Calculated properties

Pd2PtV3 [P4/mmm], +2.4% uniaxial strain along [110], other dimensions held / mBEEF (remark: doubtful: the reference from which the result counts may be unsound) / strain-induced change in total energy 3.548 meV per atom / uniaxial stress (+ tensile, − compressive) 6.478 GPa
Hg5Se5TeZn [P3], +3% biaxial strain in the (0001) plane / Stillinger-Weber (force field) / V/N 28.9 Å³ per atom
La2PtNi3 [R-3m] / DFT-PBEsol / elastic stiffness coefficient c33 196.7 GPa / elastic stiffness coefficient c44 43.43 GPa / polycrystalline Poisson's ratio ν (Hill average) 0.346 / longitudinal wave speed c_L in a polycrystal 4.199 km s⁻¹ / transverse acoustic velocity v_T in polycrystalline form 2.040 km s⁻¹ / Debye temperature from elastic constants 266.6 K
Au6Pd2Ru [Immm] / AM05 (remark: doubtful: it includes the strain energy of another functional's geometry) / enthalpy of formation 0.16 eV atom⁻¹
Sc3InAl2N6 [Amm2] / PET-MAD-S 1.6 (machine-learned potential) / V/N 10.6 Å³ per atom
Lu2O7TaY [Cmcm] / DFT-HSE06 / theoretical E_g^dir 5.053 eV
B4P5Sb [R3m] / DFT-HSE06 / near-Fermi-level density of states (DOS, window half-width ≈ 0.2 eV) 0.080 states/eV per atom
Br4Li2Mg [Cmmm], +1.6% uniaxial strain along [010], other dimensions held / DFT-HSE06 / mean nearest-neighbor separation 2.695 Å / d_min(Br–first shell) 2.671 Å / distance from bromine to the furthest atom in its first coordination sphere 2.807 Å